Calculated properties

Formula & Symmetry & System & Theory & Remark & Classical hole capture barrier at charge +2 from the configuration coordinate diagram [eV] \\
\hline
monoclinic HfO2 & P21/c & N on O's site, on the O site with 3 Hf neighbours at a mean 2.08 Å, net spin 0 μB at charge +3 and 1 μB at charge +2, in a metastable form at charge +3 & r2SCAN & one charge is never the lowest (negative U); a lower electronic state was found; one charge would lose its carrier to a band; the host also self-traps holes; such barriers missed their lab check, and real ones can be far lower & 0.35 \\